DFT results

[HSE06 with spin–orbit coupling] La2Hf2O7 pyrochlore, n-type conduction: Seebeck coefficient at 300 K (doping 1e+18 per cm³) = -656 μV/K, Seebeck coefficient at 300 K (doping 1e+19 per cm³) = -462 μV/K, Seebeck coefficient at 300 K (doping 1e+20 per cm³) = -288 μV/K, Seebeck coefficient at 300 K (doping 1e+21 per cm³) = -147 μV/K
[HSE06 with spin–orbit coupling] CaNiF6 (space group R-3, No. 148), p-type carriers (remark: The holes are so heavy that they may hop rather than move in bands, which the calculation assumes): Seebeck coefficient at 300 K (doping 1e+18 per cm³) = 819 μV/K, Seebeck coefficient at 300 K (doping 1e+19 per cm³) = 621 μV/K, Seebeck coefficient at 300 K (doping 1e+20 per cm³) = 422 μV/K, Seebeck coefficient at 300 K (doping 1e+21 per cm³) = 225 μV/K
[r2SCAN with spin–orbit coupling] Al6(BO3)5F3 (space group P6_3/m, No. 176), n-type conduction: Seebeck coefficient at 300 K (doping 1e+21 per cm³) = -12 μV/K
[HSE06 with spin–orbit coupling] SnGeTe2 (space group Pnma), holes: Seebeck coefficient at 300 K (doping 1e+18 per cm³) = 505 μV/K, Seebeck coefficient at 300 K (doping 1e+19 per cm³) = 307 μV/K, Seebeck coefficient at 300 K (doping 1e+20 per cm³) = 123 μV/K, Seebeck coefficient at 300 K (doping 1e+21 per cm³) = 38 μV/K
[r2SCAN with spin–orbit coupling] ZnSb2 (space group P2_1/c, No. 14), p-type carriers (remark: The undoped crystal's own electrons and holes change the coefficient by 10 μV/K or more up to 10¹⁸ per cm³ at 600 K and up to 10¹⁹ at 900 K, and the second set's often at heavier doping and lower temperature too. Those values hang on the gap, and on giving electrons and holes the same relaxation time. r2SCAN usually makes a gap too narrow. HSE06 gives these bands a gap of 0.80 eV): Seebeck coefficient at 300 K (doping 1e+21 per cm³) = 18 μV/K
[HSE06 with spin–orbit coupling] Ba4SrSn5O15 (space group P4/mmm), holes: Seebeck coefficient at 300 K (doping 1e+18 per cm³) = 659 μV/K, Seebeck coefficient at 300 K (doping 1e+19 per cm³) = 463 μV/K, Seebeck coefficient at 300 K (doping 1e+20 per cm³) = 279 μV/K, Seebeck coefficient at 300 K (doping 1e+21 per cm³) = 126 μV/K
[HSE06 with spin–orbit coupling] La2Cu2O2SeS (space group P4mm, No. 99), n-type conduction: Seebeck coefficient at 300 K (doping 1e+18 per cm³) = -472 μV/K, Seebeck coefficient at 300 K (doping 1e+19 per cm³) = -280 μV/K, Seebeck coefficient at 300 K (doping 1e+20 per cm³) = -120 μV/K, Seebeck coefficient at 300 K (doping 1e+21 per cm³) = -34 μV/K
[r2SCAN with spin–orbit coupling] Pd2Sb (space group Cmc21), electrons (remark: The undoped crystal's own electrons and holes change the coefficient by 10 μV/K or more up to 10²¹ per cm³ at 300 K, up to 10²¹ at 600 K and up to 10²¹ at 900 K, and the second set's often at heavier doping and lower temperature too. Those values, of which some even have their sign reversed, hang on the overlap, and on giving electrons and holes the same relaxation time. HSE06 gives these bands no gap): Seebeck coefficient at 300 K (doping 1e+18 per cm³) = -1 μV/K, Seebeck coefficient at 300 K (doping 1e+19 per cm³) = -1 μV/K, Seebeck coefficient at 300 K (doping 1e+20 per cm³) = -1 μV/K, Seebeck coefficient at 300 K (doping 1e+21 per cm³) = 1 μV/K